Relaxed structures from a DFT study of Si on Hf's site near the interface of Hf0.5Zr0.5O2/SiO2 on Si(001)

They can include metastable forms and reference structures, such as a clean host or a free molecule. Learned potentials proposed many of the starting structures, and made any amorphous part.

A periodic cell (H4Hf16O130Si123Zr16, charge -1, net moment 1 μB), relaxed in r2SCAN:
289
Lattice="10.8885 0 0 0 10.8885 0 1.0861 -0.355 38.0228" pbc="T T T"
O 2.871 2.737 0.194
O 8.329 8.12 0.249
Si 4.048 3.866 0.314
Si 9.476 9.273 0.291
Si 2.024 7.049 0.401
Si 4.123 9.392 0.434
Si 1.612 1.733 0.451
Si 7.218 6.969 0.528
Si 7.524 1.804 0.599
Si 9.201 3.582 0.625
Si 2.851 0.056 1.636
Si 0.262 8.152 1.561
Si 8.505 0.029 1.74
Si 5.693 2.796 1.679
Si 8.332 5.387 1.824
Si 3.049 5.471 1.75
Si 5.65 8.201 1.763
Si 0.118 2.771 1.878
Si 4.292 1.387 2.995
Si 9.806 6.802 3.017
Si 1.55 9.536 3.015
Si 1.577 4.167 3.09
Si 7.051 9.581 3.063
Si 9.802 1.304 3.217
Si 6.946 4.112 3.184
Si 4.361 6.815 3.151
Si 5.648 0.036 4.399
Si 2.945 2.747 4.39
Si 2.93 8.199 4.404
Si 8.421 8.175 4.382
Si 8.367 2.714 4.46
Si 0.233 5.498 4.458
Si 0.278 10.844 4.508
Si 5.665 5.478 4.554
Si 1.624 1.382 5.801
Si 6.998 1.371 5.797
Si 4.266 4.091 5.813
Si 9.751 4.101 5.79
Si 7.077 6.848 5.819
Si 1.586 6.855 5.797
Si 9.752 9.508 5.806
Si 4.302 9.553 5.777
Si 8.38 0.006 7.124
Si 0.231 2.738 7.143
Si 5.65 2.739 7.146
Si 2.928 5.483 7.146
Si 5.679 8.202 7.149
Si 2.968 0.029 7.169
Si 8.41 5.46 7.174
Si 0.221 8.169 7.172
Si 4.331 1.388 8.533
Si 9.731 1.373 8.485
Si 1.578 4.127 8.499
Si 7.009 4.095 8.501
Si 4.311 6.822 8.503
Si 9.761 6.818 8.545
Si 1.584 9.54 8.504
Si 7.046 9.557 8.513
Si 11.071 -0.012 9.834
Si 2.973 2.797 9.839
Si 5.712 0.033 9.876
Si 8.354 2.72 9.852
Si 5.665 5.457 9.87
Si 11.114 5.454 9.891
Si 2.966 8.197 9.862
Si 8.383 8.184 9.884
Si 1.578 1.392 11.069
Si 9.684 4.102 11.191
Si 1.6 6.838 11.218
Si 7.006 6.825 11.232
Si 4.373 9.546 11.207
Si 7.038 1.373 11.292
Si 4.334 4.114 11.278
Si 9.718 9.546 11.27
Si 2.993 0.111 12.399
Si 11.056 2.663 12.407
Si 2.982 5.531 12.598
Si 8.354 5.475 12.591
Si 5.694 8.184 12.642
Si 11.123 8.186 12.581
Si 8.336 -0.031 12.694
Si 5.694 2.743 12.669
Si 1.515 4.066 13.66
Si 1.697 9.621 13.723
Si 4.29 1.337 13.948
Si 9.799 1.33 13.91
Si 9.743 6.839 13.947
Si 7.031 4.129 14.046
Si 4.279 6.905 14.061
Si 7.006 9.499 14.16
Si 2.61 2.569 15.027
Si 0.582 0.199 15.133
Si 10.95 5.193 15.067
Si 8.748 2.961 15.188
Si 3.296 8.764 15.195
Si 5.096 10.412 15.249
Si 5.872 5.761 15.354
Si 8.248 7.877 15.472
O 1.569 1.427 15.567
O 9.866 4.081 15.657
O 7.076 6.783 15.762
H 0.866 5.806 16.144
O 2.976 3.491 16.316
O 8.202 2.164 16.503
O 11.218 10.242 16.513
O 2.478 8.594 16.628
H 5.371 -0.059 16.653
O 5.174 5.397 16.773
O 8.907 8.158 16.95
Si 1.301 9.343 17.483
O 6.437 3.433 17.872
Si 2.536 3.459 17.878
Si 7.877 2.698 18.004
O 9.996 5.961 17.958
O 1.044 4.092 18.085
Si 5.329 4.585 18.162
Si 9.783 7.55 18.194
O 11.234 8.26 18.19
O 2.518 1.917 18.306
O 9.211 3.524 18.435
O 3.814 4.161 18.606
Si 10.459 4.559 18.648
O 2.023 10.267 18.582
O 7.6 1.469 18.986
Si 2.045 0.798 19.349
O 5.976 5.424 19.368
O 9.046 7.797 19.623
O 11.416 1.186 19.803
O 6.633 10.17 20.052
O 10.626 4.78 20.228
Si 7.594 0.582 20.321
O 9.147 0.127 20.552
O 3.019 0.804 20.62
Si 6.357 4.97 20.888
O 4.839 8.312 20.888
O 7.773 4.207 21.022
Si 10.457 0.918 21.065
O 2.105 8.325 21.141
Si 9.057 7.93 21.244
O 3.455 6.026 21.31
Si 6.133 9.215 21.267
O 5.159 4.025 21.487
Si 3.501 7.632 21.583
O 7.114 1.289 21.671
Zr 9.607 4.377 21.834
O 6.343 6.3 21.758
O 7.579 8.527 21.78
O 10.087 2.311 21.872
O 10.309 8.679 21.855
O 9.069 6.492 22.046
O 2.722 3.485 22.141
Si 3.822 4.674 22.122
O 11.213 0.152 22.279
Hf 3.099 1.316 22.513
O 5.626 10.106 22.538
Zr 1.181 9.068 22.762
O 11.203 4.889 23.102
O 3.435 7.882 23.194
O 2.821 10.336 23.18
Zr 7.376 6.554 23.435
Hf 6.617 0.875 23.562
O 4.791 1.811 23.553
O 1.589 1.945 23.62
O 3.708 5.01 23.765
Hf 10.492 1.514 23.955
O 8.439 1.962 24.045
O 6.375 4.846 24.021
O 8.792 4.864 23.98
Hf 1.798 3.955 24.118
O 5.745 7.497 24.332
Zr 4.48 9.334 24.262
O 0.78 7.834 24.413
Zr 10.346 6.161 24.619
O 8.69 7.502 24.797
O 10.681 -0.143 24.909
O 6.379 10.181 24.889
O 10.99 3.037 25.25
Zr 7.535 3.574 25.167
Hf 5.033 5.816 25.238
O 3.862 0.195 25.364
O 1.282 5.499 25.426
O 6.499 1.745 25.503
Zr 4.456 2.158 25.802
O 2.687 3.112 25.816
O 3.427 8.604 25.888
O 5.506 3.996 26.214
Hf 1.916 7.264 26.191
O 6.761 6.197 26.439
O 3.579 6.077 26.588
O 9.904 6.134 26.595
O 8.597 9.768 26.635
Hf 8.322 7.628 26.837
Hf 10.461 10.463 26.875
Zr 6.641 10.625 26.876
O 1.175 9.097 27.015
O 1.589 0.811 27.053
Hf 0.949 2.721 27.137
O 8.013 3.716 27.064
Zr 3.036 10.327 27.051
O 10.007 1.507 27.189
O 4.73 1.096 27.519
O 6.619 8.688 27.681
Zr 6.551 4.923 28.091
O 10.449 3.935 28.244
O 1.646 6.73 28.179
O 9.916 7.967 28.169
O 7.314 1.154 28.262
O 2.319 3.66 28.371
Hf 8.929 2.499 28.537
Zr 3.346 5.423 28.606
O 8.121 6.124 28.648
O 4.898 3.778 28.782
Hf 10.07 5.888 28.773
O 5.176 6.436 28.919
O 2.767 9.572 29.043
O 10.595 10.365 29.022
Zr 11.639 8.546 29.143
Zr 5.628 1.906 29.295
O 7.329 3.454 29.548
Hf 5.812 8.327 29.486
O 0.863 1.892 29.571
O 5.412 10.419 29.684
O 3.754 1.454 30.045
Hf 2.366 2.92 30.304
O 10.989 6.964 30.293
O 9.215 1.829 30.445
O 2.758 5.111 30.46
O 7.391 8.155 30.533
Hf 3.63 10.32 30.635
Zr 10.877 0.486 30.763
O 9.598 4.59 30.852
O 4.469 8.462 31.051
O 11.771 9.361 31.074
O 5.889 2.462 31.398
Zr 7.946 3.225 31.556
O 1.993 0.834 31.748
O 1.096 3.623 31.841
O 3.566 3.401 32.134
Si 10.614 4.452 32.081
Si 7.705 8.409 32.091
O 7.097 4.96 32.2
Hf 11.146 7.831 32.275
O 2.407 7.206 32.387
O 9.16 7.864 32.413
O 7.456 9.969 32.43
O 9.885 0.112 32.503
Si 4.86 2.602 32.641
Zr 2.529 5.165 32.59
O 11.236 5.781 32.751
O 3.272 9.839 32.838
O 7.805 1.717 32.853
O 6.503 7.608 32.939
Si 8.394 0.241 33.093
Si 2.784 0.469 33.131
O 4.276 1.15 33.09
O 4.745 5.939 33.09
Hf 4.078 7.945 33.075
O 9.78 3.569 33.21
Si 6.392 5.946 33.231
O 5.444 3.344 33.981
O 11.233 8.696 34.075
O 1.951 0.759 34.456
O 2.427 5.204 34.564
O 7.204 5.822 34.647
O 8.215 0.027 34.715
Si 9.994 3.418 34.858
O 3.425 7.622 34.954
O 11.518 2.867 35.214
O 8.812 2.483 35.413
O 9.649 4.89 35.426
O 9.282 7.451 35.394
O 3.487 2.559 35.476
Si 5.113 2.819 35.496
Si 10.776 8.132 35.496
Si 1.968 1.945 35.565
Si 8.505 6.046 35.599
Si 2.454 6.464 35.572
Si 7.8 1.237 35.695
O 6.194 1.593 35.673
O 11.841 6.986 35.916
O 5.443 3.833 36.74
O 10.812 9.239 36.725
O 1.883 1.259 37.038
O 2.902 5.883 37.034
O 7.882 5.988 37.106
O 8.137 0.778 37.204
H 5.856 9.605 37.245
H 10.786 3.662 37.33
O 4.122 7.903 37.996

A periodic cell (H4Hf16O130Si123Zr16), relaxed in r2SCAN:
289
Lattice="10.8885 0 0 0 10.8885 0 1.0861 -0.355 38.0228" pbc="T T T"
O 2.848 2.691 0.153
O 8.308 8.079 0.212
Si 4.022 3.821 0.308
Si 9.452 9.234 0.282
Si 1.581 1.699 0.418
Si 1.991 7.007 0.378
Si 4.091 9.349 0.437
Si 7.193 6.934 0.505
Si 7.497 1.762 0.57
Si 9.166 3.537 0.615
Si 2.804 0.009 1.624
Si 0.226 8.098 1.554
Si 5.658 2.731 1.665
Si 3.003 5.419 1.734
Si 8.458 10.866 1.723
Si 8.289 5.339 1.81
Si 5.616 8.146 1.756
Si 0.083 2.715 1.862
Si 4.25 1.328 2.99
Si 9.766 6.743 3.012
Si 1.51 9.481 3.011
Si 1.538 4.107 3.085
Si 4.32 6.754 3.142
Si 7.014 9.523 3.061
Si 9.761 1.246 3.205
Si 6.908 4.052 3.172
Si 5.601 -0.031 4.399
Si 2.902 2.682 4.391
Si 2.886 8.134 4.403
Si 8.378 8.11 4.384
Si 8.323 2.65 4.457
Si 0.186 5.431 4.458
Si 5.617 5.407 4.547
Si 0.227 10.778 4.506
Si 1.578 1.31 5.804
Si 6.952 1.302 5.8
Si 4.224 4.02 5.819
Si 9.704 4.03 5.796
Si 1.54 6.785 5.801
Si 7.029 6.775 5.82
Si 9.707 9.437 5.813
Si 4.257 9.483 5.784
Si 8.327 10.817 7.133
Si 2.915 -0.049 7.181
Si 5.599 2.66 7.16
Si 11.069 2.658 7.152
Si 2.878 5.404 7.154
Si 8.356 5.383 7.185
Si 5.628 8.122 7.157
Si 11.059 8.092 7.185
Si 9.682 1.286 8.499
Si 1.531 4.042 8.511
Si 6.96 4.012 8.52
Si 4.257 6.74 8.517
Si 1.533 9.459 8.525
Si 6.993 9.474 8.526
Si 4.277 1.307 8.552
Si 9.709 6.736 8.562
Si 5.65 -0.06 9.895
Si 8.303 2.626 9.871
Si 2.909 2.705 9.869
Si 5.602 5.368 9.888
Si 11.064 5.363 9.904
Si 2.906 8.104 9.886
Si 8.327 8.102 9.906
Si 11.015 10.79 9.862
Si 1.515 1.3 11.116
Si 9.649 3.997 11.208
Si 1.541 6.739 11.249
Si 6.944 6.737 11.248
Si 4.307 9.454 11.234
Si 6.985 1.27 11.311
Si 4.268 4.027 11.305
Si 9.665 9.454 11.304
Si 2.919 0.001 12.447
Si 10.996 2.565 12.475
Si 2.91 5.429 12.646
Si 8.309 5.374 12.578
Si 11.061 8.08 12.621
Si 5.629 2.636 12.676
Si 5.624 8.086 12.668
Si 8.281 10.762 12.735
Si 1.458 3.96 13.747
Si 1.626 9.507 13.791
Si 4.232 1.236 13.975
Si 9.727 1.229 13.989
Si 6.996 4.022 14.014
Si 9.672 6.715 13.971
Si 4.208 6.816 14.102
Si 6.944 9.389 14.186
Si 2.556 2.436 15.094
Si 10.862 5.081 15.132
Si 0.509 0.078 15.211
Si 8.655 2.868 15.255
Si 5.824 5.619 15.31
Si 3.242 8.686 15.274
Si 5.049 10.32 15.279
Si 8.161 7.74 15.488
O 1.52 1.29 15.634
O 9.775 3.979 15.755
O 6.983 6.657 15.822
H 0.75 5.72 16.217
O 2.934 3.276 16.431
O 8.039 2.112 16.57
O 11.159 10.154 16.621
H 5.331 -0.143 16.68
O 5.126 5.058 16.663
O 2.467 8.584 16.747
O 8.846 8.022 16.964
Si 1.241 9.263 17.594
Si 2.457 3.31 17.975
O 9.852 5.806 18.036
Si 7.748 2.487 18.119
O 0.926 3.895 18.089
Si 5.228 4.447 18.142
O 6.314 3.246 18.16
Si 9.717 7.419 18.202
O 11.186 8.098 18.215
O 2.511 1.813 18.551
O 9.097 3.311 18.598
O 3.71 4.123 18.661
Si 10.355 4.385 18.676
O 1.879 10.163 18.782
O 7.422 1.14 18.965
O 5.902 5.513 19.157
Si 1.918 0.706 19.553
O 8.968 7.771 19.633
O 11.262 1.152 19.851
O 10.66 4.701 20.227
O 6.521 9.79 20.251
Si 7.418 0.337 20.373
O 9.01 0.064 20.611
Si 6.41 5.285 20.671
O 2.756 0.695 20.926
O 7.836 4.639 20.989
Si 10.26 0.974 21.086
O 6.434 6.862 21.172
Si 9.183 8.016 21.22
Si 6.266 8.513 21.241
O 5.344 4.336 21.456
O 6.974 1.194 21.643
O 3.51 6.079 21.58
O 10.408 8.872 21.645
O 9.938 2.407 21.849
O 2.022 8.228 21.849
Zr 9.678 4.485 21.862
O 4.73 8.516 21.87
O 7.762 8.615 22.038
O 9.262 6.627 22.079
O 2.917 3.393 22.167
Si 3.951 4.626 22.197
Si 3.379 7.538 22.245
O 10.967 0.309 22.383
O 4.968 0.028 22.786
Hf 3.27 1.218 22.762
O 11.302 4.874 23.145
Zr 0.843 9.342 23.081
Zr 7.671 6.83 23.494
O 2.615 10.225 23.482
Hf 6.478 1.133 23.593
O 1.597 1.966 23.688
O 4.925 2.375 23.804
O 3.824 4.917 23.828
O 6.495 5.217 23.775
O 3.512 7.51 23.916
Hf 10.468 1.672 23.959
O 8.409 2.197 24.004
O 8.889 5.015 24.031
Hf 1.929 3.943 24.155
O 6.003 7.797 24.17
Zr 4.559 9.503 24.183
O 0.715 7.903 24.56
O 10.672 -0.092 24.814
Zr 10.508 6.093 24.804
O 6.425 10.327 24.804
O 8.873 7.6 24.878
Zr 7.523 3.778 25.049
Hf 5.089 6.124 24.985
O 3.872 0.532 25.284
O 11.031 3.226 25.282
O 1.489 5.611 25.463
O 6.621 1.814 25.686
O 2.737 3.162 25.909
O 5.633 4.249 25.921
Zr 4.617 2.403 26.043
Hf 2.206 7.478 26.007
O 3.75 8.901 26.054
O 6.826 6.364 26.326
O 3.812 6.226 26.521
O 8.693 9.831 26.618
O 9.894 6.114 26.697
Zr 6.881 -0.13 26.777
Hf 10.58 10.577 26.829
O 1.532 0.908 26.95
Hf 8.366 7.689 26.888
O 1.277 9.21 26.905
O 8.045 3.833 26.965
Zr 3.088 10.571 26.996
O 9.996 1.602 27.103
Hf 0.964 2.841 27.151
O 4.869 0.806 27.52
O 6.546 8.888 27.617
Zr 6.53 4.972 27.895
O 1.897 6.975 28.055
O 5.02 3.44 28.195
O 9.956 7.998 28.204
O 7.421 1.141 28.276
O 10.454 4.018 28.276
O 2.324 3.827 28.362
Hf 8.932 2.605 28.467
Zr 3.314 5.597 28.502
O 8.046 6.226 28.599
Hf 9.983 5.936 28.863
O 5.221 6.407 28.876
O 10.659 10.431 28.933
O 2.822 9.74 28.966
Zr 0.842 8.602 29.064
Zr 5.707 1.828 29.295
Hf 5.791 8.365 29.442
O 0.942 1.955 29.451
O 7.305 3.518 29.473
O 5.484 10.5 29.822
O 3.773 1.535 29.953
O 11.156 6.977 30.213
Hf 2.408 3.009 30.258
O 9.292 1.969 30.365
O 2.997 5.144 30.412
O 7.38 8.196 30.453
Hf 3.648 10.399 30.613
Zr 10.921 0.57 30.674
O 9.562 4.753 30.814
O 4.431 8.481 30.959
O 0.922 9.426 30.988
O 5.855 2.584 31.336
Zr 7.937 3.307 31.49
O 2.01 0.908 31.689
O 1.08 3.769 31.683
Si 10.601 4.565 32.029
Si 7.729 8.451 32.01
O 3.508 3.407 32.156
O 7.108 5.02 32.156
Hf 11.188 7.918 32.233
O 2.416 7.271 32.343
O 9.196 7.903 32.267
O 7.495 10.01 32.34
O 9.905 0.178 32.388
Zr 2.538 5.234 32.529
Si 4.849 2.655 32.614
O 7.805 1.756 32.718
O 11.239 5.869 32.724
O 3.262 9.885 32.778
O 6.532 7.663 32.873
Si 8.417 0.295 32.999
O 4.304 1.167 33.004
O 4.759 6.001 33.03
Hf 4.089 7.998 33.038
Si 2.792 0.523 33.081
O 9.801 3.628 33.132
Si 6.404 6.006 33.188
O 5.443 3.38 33.952
O 11.202 8.757 34.032
O 1.951 0.8 34.395
O 2.464 5.236 34.49
O 8.242 0.084 34.615
O 7.199 5.87 34.603
Si 10.004 3.458 34.795
O 3.439 7.649 34.9
O 11.527 2.905 35.149
O 8.813 2.518 35.317
O 9.273 7.478 35.339
O 3.493 2.567 35.427
O 9.651 4.925 35.362
Si 1.967 1.972 35.528
Si 5.118 2.832 35.47
Si 2.466 6.485 35.522
Si 10.767 8.156 35.456
Si 7.818 1.266 35.632
O 6.209 1.609 35.6
Si 8.501 6.071 35.565
O 11.845 7.003 35.811
O 5.436 3.813 36.735
O 10.807 9.22 36.715
O 1.862 1.269 36.986
O 2.878 5.883 36.978
O 8.162 0.791 37.128
O 7.875 5.978 37.062
H 10.734 3.603 37.306
H 5.831 9.568 37.252
O 4.094 7.861 37.982

A periodic cell (H4Hf16O130Si123Zr16, charge -2), relaxed in r2SCAN:
289
Lattice="10.8885 0 0 0 10.8885 0 1.0861 -0.355 38.0228" pbc="T T T"
O 2.873 2.726 0.199
O 8.337 8.113 0.234
Si 9.481 9.269 0.249
Si 4.05 3.857 0.295
Si 1.608 1.728 0.439
Si 2.026 7.048 0.37
Si 4.133 9.389 0.423
Si 7.218 6.967 0.502
Si 7.53 1.797 0.57
Si 9.209 3.577 0.61
Si 0.268 8.153 1.535
Si 2.855 0.05 1.623
Si 8.515 0.023 1.714
Si 5.702 2.789 1.66
Si 3.052 5.469 1.726
Si 8.335 5.383 1.802
Si 5.66 8.197 1.753
Si 0.122 2.767 1.873
Si 4.304 1.378 2.979
Si 9.816 6.796 2.993
Si 1.558 9.526 3.001
Si 7.067 9.576 3.047
Si 1.59 4.161 3.076
Si 4.369 6.805 3.134
Si 9.808 1.292 3.203
Si 6.957 4.103 3.168
Si 5.663 0.028 4.386
Si 2.96 2.74 4.377
Si 8.378 2.704 4.449
Si 0.244 5.493 4.442
Si 2.941 8.189 4.392
Si 8.437 8.167 4.367
Si 5.676 5.47 4.539
Si 0.289 10.835 4.496
Si 1.641 1.372 5.789
Si 7.013 1.359 5.79
Si 4.283 4.08 5.805
Si 9.768 4.091 5.777
Si 1.6 6.843 5.787
Si 7.094 6.838 5.806
Si 4.32 9.543 5.765
Si 9.769 9.494 5.797
Si 8.397 -0.008 7.118
Si 0.251 2.728 7.135
Si 5.67 2.73 7.142
Si 2.944 5.47 7.14
Si 5.7 8.192 7.14
Si 2.989 0.02 7.161
Si 8.429 5.45 7.164
Si 0.239 8.157 7.167
Si 4.351 1.379 8.53
Si 9.755 1.357 8.476
Si 1.599 4.112 8.5
Si 7.036 4.082 8.498
Si 4.335 6.807 8.492
Si 9.782 6.803 8.542
Si 1.61 9.526 8.496
Si 7.066 9.543 8.514
Si 11.099 -0.024 9.827
Si 8.386 2.705 9.848
Si 2.997 2.785 9.846
Si 5.734 0.027 9.875
Si 5.69 5.445 9.864
Si 11.134 5.439 9.895
Si 2.993 8.181 9.853
Si 8.407 8.167 9.887
Si 1.604 1.374 11.074
Si 9.716 4.075 11.202
Si 1.634 6.819 11.215
Si 7.032 6.802 11.236
Si 4.395 9.533 11.2
Si 7.068 1.365 11.291
Si 4.365 4.107 11.283
Si 9.754 9.53 11.264
Si 3.012 0.085 12.406
Si 11.099 2.646 12.43
Si 8.368 5.434 12.599
Si 3.016 5.524 12.611
Si 5.722 8.178 12.633
Si 11.163 8.169 12.577
Si 8.377 -0.041 12.684
Si 5.729 2.739 12.676
Si 1.576 4.037 13.688
Si 1.721 9.602 13.751
Si 4.328 1.315 13.932
Si 9.829 1.31 13.925
Si 9.787 6.796 13.913
Si 7.048 4.11 14.094
Si 4.305 6.924 14.066
Si 7.057 9.482 14.139
Si 2.67 2.529 15.06
Si 10.994 5.168 15.066
Si 0.605 0.179 15.165
Si 8.779 2.926 15.225
Si 3.35 8.798 15.228
Si 5.166 10.413 15.237
Si 5.887 5.788 15.372
Si 8.312 7.851 15.426
O 1.607 1.4 15.572
O 9.909 4.054 15.642
O 7.13 6.778 15.742
H 0.934 5.795 16.115
O 3.076 3.36 16.384
H 5.447 -0.042 16.634
O 8.287 2.121 16.555
O 11.264 10.26 16.563
O 2.59 8.727 16.694
O 5.133 5.541 16.788
O 9.035 8.135 16.862
O 6.525 3.604 17.604
Si 1.365 9.399 17.556
O 10.127 5.926 17.859
Si 7.885 2.794 17.998
Si 2.625 3.389 17.954
O 1.114 4.008 18.075
Si 5.376 4.641 18.123
Si 9.893 7.506 18.115
O 11.338 8.224 18.16
O 9.255 3.56 18.427
O 2.685 1.894 18.522
O 3.887 4.183 18.603
Si 10.544 4.546 18.634
O 1.976 10.302 18.728
O 7.389 1.773 19.107
O 6.064 5.351 19.372
O 9.102 7.735 19.5
Si 2.07 0.816 19.56
O 11.454 1.351 19.875
O 6.701 10.297 19.85
O 10.708 4.839 20.192
Si 7.545 0.709 20.321
Si 6.325 8.749 20.298
O 9.139 0.402 20.383
O 2.886 0.682 20.914
Si 6.384 4.963 20.924
Si 10.407 1.107 21.068
O 7.836 4.28 21.105
Si 9.076 8.006 21.111
O 5.213 3.97 21.496
O 7.583 8.585 21.502
O 10.2 8.957 21.637
O 7.091 1.239 21.747
O 3.342 5.81 21.712
O 6.327 6.345 21.706
O 10.072 2.478 21.923
Zr 9.702 4.53 21.852
O 9.162 6.62 21.994
O 1.625 7.778 22.109
O 4.26 8.325 22.164
O 11 0.305 22.338
O 2.762 3.212 22.252
Si 3.866 4.381 22.279
Si 3.094 7.249 22.424
O 4.913 -0.095 22.758
Hf 3.181 1.056 22.853
Zr 11.545 9.226 23.114
O 11.276 4.887 23.187
Zr 7.433 6.64 23.338
O 2.457 10.056 23.414
Hf 6.42 0.97 23.594
O 1.538 1.86 23.845
O 4.844 2.225 23.785
O 3.79 4.646 23.934
O 8.818 4.914 23.936
Hf 10.407 1.58 23.97
O 6.425 4.989 23.979
Zr 4.484 9.211 23.991
O 8.387 2.06 24.075
O 3.27 7.167 24.126
Hf 1.803 3.859 24.219
O 5.868 7.586 24.262
O 11.433 7.84 24.68
O 10.554 -0.222 24.791
Zr 10.368 6.043 24.806
O 8.699 7.481 24.846
O 6.323 10.174 24.797
Zr 7.512 3.636 25.116
Hf 4.982 5.944 25.093
O 3.66 0.486 25.193
O 10.902 3.151 25.314
O 6.54 1.696 25.648
O 1.327 5.512 25.557
Zr 4.478 2.301 25.87
O 2.623 3.102 26.005
Hf 2.12 7.367 26.009
O 3.653 8.827 25.995
O 5.563 4.081 26.104
O 6.67 6.29 26.47
O 3.716 6.087 26.621
O 8.579 9.761 26.613
Zr 6.775 -0.216 26.736
O 9.686 5.979 26.69
Hf 8.248 7.595 26.816
Hf 10.486 10.469 26.814
O 1.206 9.139 26.913
Zr 2.995 10.496 26.905
O 1.4 0.822 26.955
O 7.952 3.74 27.049
O 9.883 1.492 27.119
Hf 0.857 2.762 27.176
O 4.7 0.862 27.467
O 6.424 8.842 27.62
Zr 6.436 4.917 28.007
O 1.824 6.895 28.112
O 9.907 7.913 28.118
O 7.259 1.085 28.273
O 10.336 3.913 28.311
O 2.157 3.79 28.433
Hf 8.824 2.486 28.477
O 4.83 3.611 28.564
Zr 3.269 5.506 28.562
O 7.972 6.145 28.704
Hf 9.893 5.863 28.823
O 2.741 9.676 28.931
O 10.56 10.341 28.95
O 5.137 6.41 28.971
Zr 11.663 8.518 29.026
Zr 5.562 1.814 29.283
Hf 5.72 8.349 29.447
O 0.866 1.864 29.506
O 7.233 3.417 29.527
O 5.342 10.456 29.8
O 3.667 1.467 30.01
O 11.013 6.939 30.227
Hf 2.328 2.956 30.283
O 9.198 1.85 30.398
O 2.86 5.109 30.493
O 7.329 8.235 30.461
Hf 3.505 10.326 30.594
Zr 10.841 0.479 30.673
O 9.499 4.637 30.866
O 4.354 8.443 30.994
O 0.923 9.354 30.978
O 5.811 2.452 31.382
Zr 7.877 3.214 31.497
O 1.935 0.833 31.748
O 1.024 3.67 31.763
Si 7.673 8.423 32.02
Si 10.546 4.483 32.065
O 3.473 3.356 32.182
O 7.052 4.935 32.194
Hf 11.131 7.848 32.187
O 9.136 7.873 32.3
O 9.858 0.085 32.428
O 2.354 7.206 32.376
O 7.422 9.964 32.431
Si 4.797 2.579 32.636
Zr 2.476 5.166 32.552
O 11.182 5.805 32.736
O 7.785 1.711 32.812
O 3.205 9.825 32.836
O 6.482 7.601 32.864
Si 8.383 0.238 33.048
Hf 4.038 7.947 33.018
Si 2.734 0.457 33.12
O 4.234 1.126 33.105
O 4.715 5.944 33.08
O 9.767 3.573 33.207
Si 6.359 5.952 33.197
O 5.414 3.323 33.966
O 11.192 8.693 34.015
O 1.912 0.758 34.456
O 2.406 5.197 34.545
O 7.179 5.847 34.619
O 8.235 0.042 34.682
Si 9.979 3.43 34.843
O 3.407 7.63 34.925
O 11.5 2.875 35.221
O 8.796 2.498 35.41
O 9.626 4.899 35.422
O 9.259 7.461 35.367
Si 10.76 8.133 35.441
O 3.473 2.545 35.489
Si 5.099 2.802 35.478
Si 2.441 6.469 35.531
Si 1.948 1.945 35.557
Si 8.481 6.057 35.568
Si 7.799 1.238 35.666
O 6.189 1.582 35.663
O 11.825 6.995 35.88
O 5.437 3.818 36.724
O 10.8 9.236 36.685
O 1.865 1.26 37.038
O 2.886 5.896 37.005
O 7.862 6.003 37.083
O 8.141 0.771 37.179
H 5.871 9.606 37.24
H 10.807 3.663 37.323
O 4.138 7.897 37.983
